* orthorhombic KB$_9$As$_2$P$_8$ (C222): r2SCAN formation energy from the elements -0.43 eV atom⁻¹
* (001)-oriented triclinic Mn$_{13}$Ge$_2$ surface (P$\bar{1}$): RPBE (remark: relaxed again to a b axis 13% shorter than its try's) RPBE adsorption energy of H -0.54 eV, RPBE adsorption energy of S -2.15 eV, RPBE adsorption energy difference E$_{ads}$(H) − E$_{ads}$(S) 1.60 eV
* tetragonal CuInSiS$_4$ (I$\bar{4}$): r2SCAN formation energy from the elements -0.70 eV atom⁻¹
* triclinic CdIn$_{10}$GeTe$_{13}$Se$_5$ (P1): r²SCAN+rVV10 theoretical density 5.56 g/cm³, energy relative to competing phases 41 meV per atom, cohesive energy of the solid 3.03 eV atom⁻¹
* rhombohedral LiZr$_2$TaC$_2$O$_2$ (R$\bar{3}$m): PBEsol calculated E$_g$ 0.00 eV
* orthorhombic HfZrTiSi$_4$SbSe (Amm2): r2SCAN formation energy from the elements -0.75 eV atom⁻¹
* cubic ordered Ge$_{0.875}$Si$_{0.125}$ (P$\bar{4}$3m): HSE06 calculated E$_g$ 0.83 eV
* NiHf(BO3)2 (R-3), (0001) surface: r2SCAN ionization potential (IP) 5.73 eV
* Ta2Ru2SnTe (I-42d), (114) surface: r2SCAN (remark: may be polar) surface energy σ 2.01 J m⁻²
* NbPtAl (Cmcm), (130) surface: r2SCAN surface energy σ 2.12 J m⁻²
* (112)-oriented orthorhombic Sc$_2$Pt surface (Pnma): r2SCAN vacuum work function 3.53 eV
* orthorhombic Hf$_4$Ta$_2$TlPbB$_8$ (Pmm2): r2SCAN formation energy from the elements -0.75 eV atom⁻¹
* LuP2O2N3 (P2_1/c): r2SCAN magnetic moment 0.00 μB/atom
* tetragonal Mg$_2$Pt$_7$Au (P4/mmm): r2SCAN formation energy from the elements -0.48 eV atom⁻¹
* rhombohedral TlZn$_2$RhSe$_4$ (R$\bar{3}$m): r2SCAN formation energy from the elements -0.65 eV atom⁻¹
* (100)-oriented C54 TiGe$_2$ surface (Fddd): LDA vacuum work function 4.78 eV
* rhombohedral ordered Ta$_4$Se$_{3.5}$S$_{3.5}$ (R3): r²SCAN+rVV10 magnetic moment 0.00 μB/atom
* tetragonal PtCu$_8$ (I4/mmm): r2SCAN volume 11.9 Å^3/atom
* rock-salt AmTe: r²SCAN+rVV10 volume 33.0 Å^3/atom
* (0001)-oriented trigonal CsCu$_8$ surface (P$\bar{3}$m1): r²SCAN+rVV10 vacuum work function 1.87 eV
* Zr5Ir3Au7 (Cm): r2SCAN volume 18.2 Å^3/atom
* triclinic BaPbAl$_4$O$_2$(BO$_3$)$_4$ (P$\bar{1}$): r2SCAN formation energy from the elements -2.83 eV atom⁻¹
* TaB (Cmcm): PBEsol G 227 GPa, Young's modulus (Y) 544 GPa
* tetragonal Mn$_7$Ni$_8$Al$_5$ (P4/mmm): r2SCAN theoretical density 6.58 g/cm³, energy relative to competing phases 27 meV per atom, cohesive energy of the solid 4.30 eV atom⁻¹, DOS(E$_F$) 0.55 per eV per atom
* NaTiSi$_2$O$_6$ pyroxene (C2/c): r2SCAN calculated direct gap E$_g$^dir 0.59 eV
* monoclinic PaCN (C2/m), dilute Cu impurity: r2SCAN E$_{sol}$(Cu) 2.11 eV, solution energy of Cu at the solubility limit 2.11 eV, ΔV$_{rel}$(Cu) 2.6 Å³, solution enthalpy difference (at saturation minus from the element) 0.00 eV
* (001)-oriented monoclinic TaWB$_2$ surface (P2$_1$/m): r2SCAN vacuum work function 3.75 eV
* (211)-oriented cubic Ta$_6$NiOs surface (Pm$\bar{3}$), no spin: r2SCAN vacuum work function 4.03 eV
* ReTe2 (P-1): rev-vdW-DF2 magnetic moment 0.00 μB/atom
* c-BP: r2SCAN G 174 GPa, Young's modulus (Y) 388 GPa; vs observed: shear modulus 136 GPa, Young's modulus 324 GPa
* (10$\bar{1}$2)-oriented hexagonal Pt$_2$Ge surface (P6$_3$/mmc): r2SCAN (remark: perhaps lowered by a distortion) surface energy σ 1.22 J m⁻²
* (010)-oriented orthorhombic Ba$_3$SrSn$_2$RuO$_{10}$ surface (Cmmm): r2SCAN (remark: on (010), O next to Ba and Sr, H to Ba, O and Sr) energy barrier for H$_2$O dissociation from the molecularly adsorbed state (r²SCAN) 0.06 eV, energy of the H$_2$O dissociation transition state with the r2SCAN functional -0.97 eV